formula	case	method	contribution of the assigned motion to the band [%]
α-cristobalite SiO2(101) with 4.9 single silanols per nm²	band of the bend of OH bonded to Si (mixed with the Si-O stretch of OH bonded to Si; motion of the slab's own bonds; one mode per cell) at the reacting site before the step O-H* + Si(nPr)Cl3 → O-Si(nPr)Cl2* + HCl, 1.6 nm² cell	r²SCAN+rVV10	61